Calculated properties

formula & symmetry & system & functional & remark & result \\
\hline
ScCoCuSn & F-43m & neutral V_Co center, periodic cell with 32 atoms & HISS & - & density of states within about 0.4 eV of the Fermi energy 0.443 states/eV per atom \\
Zr6IrCu5 & Cmmm & - & HSE06 & - & density of states within about 0.4 eV of the Fermi energy 0.743 states/eV per atom \\
ordered Sr0.5Ca0.5F & R-3m & O_F center, with 12.5% oxygen & r²SCAN & doubtful: the average over energy may be far from the value at the Fermi level itself, and can even change the other way & density of states within about 0.4 eV of the Fermi energy 0.266 states/eV per atom \\
Sr2Zn3Ga4Si & P-4m2 & neutral V_Ga center (site 1 of 3), periodic cell with 30 atoms & r2SCAN+rVV10 & - & density of states within about 0.4 eV of the Fermi energy 0.305 states/eV per atom \\
SnSi5 & P3m1 & B substituting for Si (site 1 of 10), 1 in 30 & PBEsol & - & density of states within about 0.4 eV of the Fermi energy 0.080 states/eV per atom \\
TiAl3 & I4/mmm & Zr_Ti center (site 1 of 2), with 25% zirconium & PBEsol & - & density of states within about 0.4 eV of the Fermi energy 0.374 states/eV per atom \\
Ti3Nb3Ge2Si & P31m & neutral Nb_Ti center, periodic cell with 27 atoms & PBEsol & - & density of states within about 0.4 eV of the Fermi energy 0.811 states/eV per atom \\
Zr2Pd9Al & P4/mmm & - & HSE03 & - & density of states within about 0.4 eV of the Fermi energy 0.188 states/eV per atom \\
low-temperature triclinic IrTe2 & - & - & HISS & - & density of states within about 0.4 eV of the Fermi energy 0.286 states/eV per atom \\
Ti3Mn8Al & P3m1 & neutral V_Ti center (next to 1 Al, 12 Mn and 3 Ti), periodic cell with 36 atoms & r²SCAN & doubtful: a missing or small moment may come from starting with too little spin, or none & density of states within about 0.4 eV of the Fermi energy 1.023 states/eV per atom \\
Mn3Fe3Ge2 & P-6m2 & - & HSE06 & doubtful: the cells may be in different spin or electronic states, so their differences needn't come from the stated change & density of states within about 0.4 eV of the Fermi energy 0.343 states/eV per atom; spin polarisation near the Fermi level -26.89 %; maximum atom-resolved spin moment 3.902 μ_B \\
Ca3PdGe3 & Cmcm & - & r²SCAN & - & density of states within about 0.4 eV of the Fermi energy 0.349 states/eV per atom \\
SrNiAl2 & R-3m & Ga_Al center, site fraction 1/16 & HSE06 & - & density of states within about 0.4 eV of the Fermi energy 0.557 states/eV per atom \\
Be17Zr2 & R-3m & Na substituting for Zr, 1 in 4 & r²SCAN & - & density of states within about 0.4 eV of the Fermi energy 0.167 states/eV per atom \\
Au8InSn2 & C2/m & - & PBEsol & - & density of states within about 0.4 eV of the Fermi energy 0.337 states/eV per atom \\
Y2PtSi3 & P6/mmm & - & HISS+SOC & - & density of states within about 0.4 eV of the Fermi energy 0.247 states/eV per atom \\
BaIn4Sb2 & C2/m & neutral Sb_i center, periodic cell with 28 atoms & BEEF-vdW & - & density of states within about 0.4 eV of the Fermi energy 0.367 states/eV per atom \\
NbO & Pm-3m & Fe_Nb center, site fraction 1/12 & r²SCAN & - & density of states within about 0.4 eV of the Fermi energy 0.377 states/eV per atom; spin polarisation near the Fermi level 3.53 %; M_tot per cell 3.168 μ_B; maximum atom-resolved spin moment 3.158 μ_B \\
HfZrSbAs & P63mc & neutral Sb-on-As antisite, 32-atom cell & r2SCAN+rVV10+SOC & - & density of states within about 0.4 eV of the Fermi energy 0.297 states/eV per atom \\
Fe6SiGe2 & P31m & - & r2SCAN+rVV10 & - & density of states within about 0.4 eV of the Fermi energy 0.457 states/eV per atom; spin polarisation near the Fermi level -58.31 %; maximum atom-resolved spin moment 2.651 μ_B \\
Ag3AsO4 & P-43n & Cu substituting for As, 1 in 4 & r2SCAN+rVV10 & - & density of states within about 0.4 eV of the Fermi energy 0.370 states/eV per atom; spin polarisation near the Fermi level -50.32 %; M_tot per cell 3.996 μ_B; maximum atom-resolved spin moment 0.914 μ_B \\
Ir3Si & I4/mcm & Rh substituting for Ir (13-fold site), 16.7% Rh & PBEsol & - & density of states within about 0.4 eV of the Fermi energy 0.645 states/eV per atom \\
Sr2Au4AlSn3 & P-4m2 & La substituting for Sr, 1 in 6 & PBEsol & - & density of states within about 0.4 eV of the Fermi energy 0.380 states/eV per atom \\
CaTi2O4 & Cmcm & Sb_Ti center, site fraction 1/12 & HISS & - & density of states within about 0.4 eV of the Fermi energy 0.078 states/eV per atom \\
Hf2Zr2NbN5 & C2 & Na_Zr center (site 1 of 2), site fraction 1/6 & HSE06 & - & density of states within about 0.4 eV of the Fermi energy 0.207 states/eV per atom \\
LaAg2O4 & I4_1/a & neutral V_La center, periodic cell with 28 atoms & r2SCAN+D3(BJ) & - & density of states within about 0.4 eV of the Fermi energy 0.328 states/eV per atom \\
Zr2TiN2 & C2/m & - & r²SCAN & - & density of states within about 0.4 eV of the Fermi energy 0.414 states/eV per atom \\
TaV2Ru & F-43m & neutral v_V center (next to 4 Ta and 4 V), periodic cell with 32 atoms & r²SCAN & - & density of states within about 0.4 eV of the Fermi energy 0.772 states/eV per atom \\
NbW3S7Se & Cm & neutral S interstitial, 24-atom cell & rVV10 & doubtful: the cells may differ in a second way, such as a distortion that only some of them made, so their differences needn't come from the stated change & density of states within about 0.4 eV of the Fermi energy 0.257 states/eV per atom \\
La5Pd2Al & Fmmm & - & rev-vdW-DF2 & - & density of states within about 0.4 eV of the Fermi energy 1.181 states/eV per atom \\
Hf2ZrCo3 & P4/mmm & - & r²SCAN & - & density of states within about 0.4 eV of the Fermi energy 0.494 states/eV per atom; spin polarisation near the Fermi level 62.66 %; maximum atom-resolved spin moment 1.443 μ_B \\
IrRh5Pt4 & P4/mmm & - & BEEF-vdW & - & density of states within about 0.4 eV of the Fermi energy 1.623 states/eV per atom \\